Compound, System, Functional, Remark, Result
"Si(100)-(2×1), with one Cl on each dimer atom", "reaction Cl* + MoO2Cl2 → MoO2Cl3* (bound by one of its O in the place of that Cl), 1.18 nm² cell", rev-vdW-DF2//r²SCAN+rVV10, r2SCAN+rVV10 missed its lab check on barriers, barrier height measured from the adsorbed state 0.51 eV; transition-state energy relative to the separated reactants 0.25 eV
α-cristobalite SiO2(101) with 2.4 OSiMe3 and 2.4 OH per nm², "etch step (*O)Si(CH3)3 + HBr(g) → (*O)SiBr(CH3)2 + CH4(g) (HBr replacing CH3), 1.63 nm² cell", ωB97M-V//r²SCAN+rVV10, r2SCAN+rVV10 missed its lab check on barriers, barrier height measured from the adsorbed state 1.47 eV; transition-state energy relative to the separated reactants 1.13 eV; reverse activation energy from the adsorbed products 2.45 eV; largest cumulative energy rise from any state to a later one on the reaction and desorption pathway 1.47 eV
Si0.5Ge0.5(100)-2×1 capped with one Cl per dimer atom, "etch step (*Ge)GeCl3 → *GeCl + GeCl2(g) (GeCl2 leaving; once the site has reacted with 2 Cl2), site with one Ge initially bonded to three Cl (2.17, 2.17, 2.18 Å) and one Ge (2.57 Å), cell area 1.22 nm²", HSE06-D3(BJ)//r²SCAN+rVV10, r2SCAN+rVV10 missed its lab check on barriers; a lower path may exist; includes the strain of a crowded layer; one random arrangement of the alloy, activation energy E_a 0.55 eV; reverse activation energy from the adsorbed products 0.73 eV; largest cumulative energy rise from any state to a later one on the reaction and desorption pathway 0.58 eV
beta-Si3N4 (10-10) surface bearing 4.5 NH2 and 4.5 NH per nm², "etch step (*N)2SiF2 + HF(g) + NH3(g) → (*N)SiF3 + *NH + NH3(g) (HF breaking the Si-N back bond, with NH3 as the proton's relay; once the site has reacted with 1 HF), 1.32 nm² surface cell", ωB97M-V//r²SCAN+rVV10 with a CCSD(T) cluster correction, r2SCAN+rVV10 missed its lab check on barriers; a higher saddle may lie on the way; a lower path may exist; the saddle covers only part of the step, barrier height measured from the adsorbed state 1.13 eV; transition-state energy relative to the separated reactants -0.10 eV; reverse activation energy from the adsorbed products 1.22 eV